Simulation summary

Compound	Space group	Method	Formation enthalpy [eV atom⁻¹]
hexagonal LiMgSb	No. 186	r²SCAN+rVV10	-0.61
monoclinic Cd2Pb2As3P	No. 5	r²SCAN+rVV10	-0.01
hexagonal LuPt2B	No. 180	DFT-r2SCAN	-1.08
Ca2Mg2As3	C2/m	DFT-r2SCAN	-1.14